Within optB88-vdW//rev-vdW-DF2, the reaction CH3NH* → CH3N* + H* on Si-terminated tetragonal WSi2(112) (remark: not checked against measurements) is found to have a reaction energy (each species adsorbed separately) of -0.16 eV.
The reaction [C2H5O]* + HfCp(NMe2)3 → NMe2* + [C2H5O]Hf(C5H5)(NMe2)2 (HfCp(NMe2)3 = (cyclopentadienyl)tris(dimethylamido)hafnium) at a full inhibitor layer of ethanol (bound by EtOH + OH* → C2H5O* + H2O; 5.9 per nm²) on a-HfO2 (6.7 OH/nm²) (A = 1.19 nm² per cell) was studied in HSE06-D3(BJ)//r²SCAN+rVV10 (remark: not checked against measurements; in the adsorbed product the ligand only bridges to the surface; one patch of a glass that a learned potential made), where its reaction energy (from the separated reactants to the adsorbed products) equals 2.02 eV.
the fragmentation of adsorbed Al(CH3O)I2 into AlI2 and CH3O adspecies on Al-terminated Al3Ta(110) was studied in optB88-vdW//rev-vdW-DF2 (remark: this method puts whole depositions too far uphill), where its reaction energy (each species adsorbed separately) equals 0.75 eV.
Within RPBE//rev-vdW-DF2, the CH2C* → CHC* + H* step on the Si-terminated IrSi(011) slab (axes b < a < c) (remark: not checked against measurements) is found to have a reaction energy (each species adsorbed separately) of 0.53 eV.
Within RPBE//rev-vdW-DF2, the elementary step NH3* + * → NH2* + H* on CoSi2(111) with Si termination (remark: not checked against measurements) is found to have a reaction energy (each species adsorbed separately) of -0.21 eV.
Within RPBE//rev-vdW-DF2, MoOBr4(ad) → MoOBr3(ad) + Br(ad) on β-Mo2N(001) (Mo/N-terminated) (remark: this method puts whole depositions too far uphill) is found to have a reaction energy (each species adsorbed separately) of -0.87 eV.
Within r²SCAN+rVV10//rev-vdW-DF2, the loss of one H atom from adsorbed CHC to the Ru(10-15) surface, leaving C2* and H* (remark: not checked against measurements) is found to have a reaction energy (each species adsorbed separately) of -0.11 eV.
Within rev-vdW-DF2, decomposition of adsorbed (CH3)3CNH to adsorbed CH3C(CH3)NH and adsorbed CH3 on N/Ti-terminated TiN(100) (remark: not checked against measurements) is found to have a reaction energy (each species adsorbed separately) of 0.70 eV.
Within rev-vdW-DF2//r²SCAN+rVV10, the reaction SbH3(g) → SbH2* + H* (dissociative adsorption) at neighbouring atoms of two dimers in one row (bare Si and bare Si) on otherwise H-passivated Si(001)-2×1 surface (A = 2.36 nm² per surface cell) (remark: not checked against measurements) is found to have a reaction energy (from the separated reactants to the product) of -2.82 eV.
The reaction MoF5* + H2 → MoHF4* + HF on amorphous Ta2O5 with 4.7 OH per nm², carrying the product of O-H* + MoF6 → O-MoF5* + HF (1.27 nm² cell) was studied in HSE06-D3(BJ)//r²SCAN+rVV10 (remark: not checked against measurements; one patch of a glass that a learned potential made; the gaseous product is hardly bound there; the precursor's own reaction is doubtful; the slab has a lower form), where its reaction energy (from the separated reactants to the adsorbed products) equals 0.92 eV.
Within RPBE//r²SCAN+rVV10, the reaction SiH2Cl2(g) → SiH2Cl* + Cl* (dissociative adsorption; SiH2Cl goes to the Si atom and Cl to the Sb atom) at the two atoms of one dimer (bare Si and bare Sb) on otherwise H-covered Si(001)-2×1 (2.36 nm² cell) (remark: not checked against measurements; other bonds change too; the surface rearranged as it relaxed) is found to have a reaction energy (from the separated reactants to the product) of 0.60 eV.
Within HSE06-D3(BJ)//r²SCAN+rVV10, the reaction [C5H7O2]* + Mo(C6H6)2 → [C5H7O2]Mo(C6H6)* + C6H6 at a full inhibitor layer of acetylacetone (enol) (bound by Hacac + OH* → C5H7O2* + H2O; 3.6 per nm²), less one molecule per cell, on amorphous Al2O3 with 7.2 OH per nm² (1.11 nm² cell) (remark: not checked against measurements; a structure isn't fully relaxed; one patch of a glass that a learned potential made; the slab has a lower form) is found to have a reaction energy (from the separated reactants to the adsorbed products) of 0.58 eV and a reaction energy (from the separated reactants to the separated products) of 0.89 eV.
Within rev-vdW-DF2, the reaction cyclo[CH(O)CHCH2CHCHCH]* → cyclo[CCH(O)CHCH2CHCH]* + H* on Ir(211) (remark: not checked against measurements) is found to have a reaction energy (each species adsorbed separately) of 0.08 eV.
Within RPBE//rev-vdW-DF2, HfNI* dissociation to HfN* + I* on HfN(100) (Hf/N termination) (remark: this method puts whole depositions too far uphill; the program warned about an electronic state) is found to have a reaction energy (each species adsorbed separately) of 0.22 eV.
Within RPBE//rev-vdW-DF2, the fragmentation of adsorbed SiF2CH3 into CH3 and SiF2 adspecies on Si-terminated NbSi2(10-12) (remark: not checked against measurements) is found to have a reaction energy (each species adsorbed separately) of 0.14 eV.
The reaction Mo(cht)(CO)3 → Mo(cht)(CO)2* + CO (Mo(cht)(CO)3 = tricarbonyl(cycloheptatriene)molybdenum) at a full inhibitor layer of bis(dimethylamino)dimethylsilane (bound by SiMe2(NMe2)2 + H* → SiC4H12N* + C2H7N; 2.1 per nm²), less one molecule per cell, on a-SiO2 (4.1 OH/nm²) (A = 1.45 nm² per cell) was studied in HSE06-D3(BJ)//r²SCAN+rVV10 (remark: not checked against measurements; one patch of a glass that a learned potential made; the reference layer relaxed to a lower form; the separated products may be too high; the slab has a lower form), where its reaction energy (from the separated reactants to the separated products) equals 1.36 eV.
Within RPBE//rev-vdW-DF2, the dissociation of MoOCl2* into MoCl2* and O* on Si-terminated hexagonal MoSi2(10-11) (remark: this method puts whole depositions too far uphill; a bond is so stretched that an adsorbate may be little more than its pieces) is found to have a reaction energy (each species adsorbed separately) of -0.04 eV.
The reaction Ru(tmm)(CO)3 → Ru(tmm)(CO)2* + CO (Ru(tmm)(CO)3 = tricarbonyl(trimethylenemethane)ruthenium) at a full inhibitor layer of aniline (bound by aniline + OH* → C6H6N* + H2O; 2.3 per nm²) on hydroxylated m-ZrO2(-111), bridging OH coverage 4.5 nm⁻² (A = 1.33 nm² per cell) was studied in HSE06-D3(BJ)//r²SCAN+rVV10 (remark: not checked against measurements; other bonds change too), where its reaction energy (from the separated reactants to the separated products) equals 0.39 eV.
The reaction N-H* + HfCpCl3 → N-Hf(C5H5)Cl2* + HCl (HfCpCl3 = trichloro(cyclopentadienyl)hafnium) on AlN(0001) fully covered by NH2 and NH3 in a 3:1 ratio, one per top Al site (A = 1.00 nm² per cell) was studied in optB88-vdW//r²SCAN+rVV10 (remark: not checked against measurements; the adsorbed by-product has given its proton to another atom; the polar slab has an unscreened field), where its reaction energy (from the separated reactants to the adsorbed products) equals -0.01 eV and its desorption energy of the gaseous product equals 0.13 eV.
CH3NHC* -> CH3NC* + H* on RhSi(011) with the MnP structure, Si-terminated, in the b < a < c setting was studied in RPBE//rev-vdW-DF2 (remark: not checked against measurements), where its reaction energy (each species adsorbed separately) equals -0.04 eV.
Within RPBE//rev-vdW-DF2, the Langmuir–Hinshelwood step MoO2Cl2* + BH2* → MoO2Cl* + BH2Cl* on Mo(321) (remark: this method puts whole depositions too far uphill) is found to have a reaction energy (each species adsorbed separately) of 0.75 eV.
the step Zn(C2H5)(ad) + H(ad) → C2H6(ad) + Zn(ad) on the Co (0001) facet was studied in r²SCAN+rVV10//rev-vdW-DF2 (remark: this method puts whole depositions too far uphill), where its reaction energy (each species adsorbed separately) equals 0.12 eV.
Within r²SCAN+rVV10, the etch step *AlF + *F → AlF2(g) (the Al is an adatom, and takes F from the terrace) on RuAl(110) with 1.0 F per nm² on its terrace (1.00 nm² cell) (remark: not checked against measurements; r2SCAN+rVV10's magnetism here may be an artefact) is found to have a reaction energy (to the adsorbed products, before desorption) of -0.34 eV.
the reaction SiCl2I2* → SiCl2I* + I* on Si-terminated C49-TiSi2(021) (axes a < c < b) was studied in r²SCAN+rVV10//rev-vdW-DF2 (remark: not checked against measurements; the surface itself rearranges; a bond is so stretched that an adsorbate may be little more than its pieces), where its reaction energy (each species adsorbed separately) equals -1.71 eV.